Simulation summary

Hf<sub>2</sub>PtSi<sub>2</sub> (P4/mbm), (100) face, 12.6 Å film by PBEsol => vacuum work function 3.72 eV
NbTi<sub>3</sub>O<sub>8</sub> (Pmm2), Nb<sub>Ti</sub><sup>0</sup> center (site 1 of 3), 24-atom cell, from the pure elements by HSE06 (remark: doubtful: it includes the strain energy of another functional's geometry) => defect formation energy 2.53 eV
Ti<sub>4</sub>Co (I4/m) by BEEF-vdW => DOS within ~0.2 eV of E<sub>F</sub> 1.332 states/eV per atom
Zr<sub>5</sub>Ru<sub>4</sub>Ni (P4/mmm), (110) face, 6.8 Å film by r²SCAN => surface energy γ 2.10 J m-2
LuAgTe<sub>2</sub> (P-3m1), Se<sub>Te</sub> center, 1 in 18 by HSE06 => energy of substitution -0.56 eV
Ta<sub>2</sub>Mo<sub>3</sub> (I4/mmm), Mo-site vanadium (14-fold site), 1 in 15 by r2SCAN+SOC => energy of substitution 0.23 eV
dihafnium silicide, (100) slab, about 10 Å thick by PBEsol => DOS within ~0.2 eV of E<sub>F</sub> 0.703 states/eV per atom
ordered InSe<sub>0.75</sub>S<sub>0.25</sub>, nanosheet by r²SCAN => CBM effective mass 0.21 mₑ